rhombohedral ZrCu3NiGa (space group R3m) was studied in r2SCAN+rVV10, where its average volume per atom equals 13.3 Å³/atom.

Rb4AuHCl2 (space group P2/m) was studied in DFT (r2SCAN), where its average volume per atom equals 36.2 Å³/atom.

Within rev-vdW-DF2, trigonal LaScPt2Ge2 (space group P-3m1) is found to have an average volume per atom of 19.8 Å³/atom.

rhombohedral BaAg2Sn (space group R-3m) was studied in WC, where its average volume per atom equals 27.6 Å³/atom.

Within r2SCAN+D4, B2NP (space group P-4m2) (-1% uniaxial strain along [001]) is found to have an average volume per atom of 8.6 Å³/atom.

cubic MgY2Al (space group Fm-3m) was studied in DFT (r2SCAN), where its average volume per atom equals 25.0 Å³/atom.

orthorhombic Ti5Nb (space group Cmmm) was studied in hybrid DFT (HSE06), where its average volume per atom equals 17.4 Å³/atom.

monoclinic Hg2ZnSeTe2 (space group Cm) was studied in Stillinger-Weber (force field), where its average volume per atom equals 29.9 Å³/atom.

monoclinic MgCd2SeSTe (space group Cm) (biaxially strained by +3% in the (001) plane) was studied in PET-OMat-S+D3(BJ) (machine-learned potential), where its average volume per atom equals 29.0 Å³/atom.

Within DFT (LDA), monoclinic NaIn2GaCl4 (space group P2/m) is found to have an average volume per atom of 25.3 Å³/atom.

Within DFT (r2SCAN), tetragonal Y2O2Te (space group I4/mmm) (P = 5 GPa) is found to have an average volume per atom of 18.2 Å³/atom.

Within PET-OMat-S (machine-learned potential), tetragonal Ti2Nb2Ru (space group I4/mmm) is found to have an average volume per atom of 16.5 Å³/atom.

Within PET-MAD-S 1.6 (machine-learned potential), Mg3Hg2Te5 (space group R3m) (at 1 GPa) is found to have an average volume per atom of 33.6 Å³/atom.

Within PET-OMat-S (machine-learned potential), In2AlP2As (space group P3m1) is found to have an average volume per atom of 25.4 Å³/atom.

triclinic ordered Zn1.5Cd0.5InPN4 (space group P1) was studied in hybrid DFT (HSE06), where its average volume per atom equals 12.0 Å³/atom.

rhombohedral Mg4SnSe2Te3 (space group R3m) was studied in HISS+SOC, where its average volume per atom equals 25.0 Å³/atom.